Simulation summary

[DFT-r2SCAN] rhombohedral alite (Ca3SiO5), +0.5% uniaxial strain along [0001] (remark: without LO-TO splitting): highest optical phonon frequency at Γ = 967 cm⁻¹
[HISS] Lu2AlSn3O6 (C2/m): volume per atom = 14.9 A^3/atom